Computed values

Compound  Symmetry  Case  Method  CBM effective mass [m_e]  measured
pyrite-type O$_2$Ti  -  under 8 GPa pressure  optB88-vdW  0.77  O2Ti (anatase, I41/amd) at ambient pressure: electron mass = 1 m_e (smallest effective mass, slightly oxygen-deficient)
BInN$_5$Sc$_3$  R3m, #160  -  revTPSS  0.47  -